Computed values

With r2SCAN+rVV10, we obtain for C12H15N5O5 (P-1) a mean C Bader volume of 8.5 Å^3, a mean H Bader volume of 5.4 Å^3, a mean O Bader volume of 16.1 Å^3 and a mean N Bader volume of 11.0 Å^3.
With DFT (r2SCAN), we obtain for NiCo₂Ti₃ (P3̄m1, no. 164) a mean Ti Bader volume of 10.0 Å^3, a mean Co Bader volume of 16.9 Å^3 and a mean Ni Bader volume of 16.6 Å^3.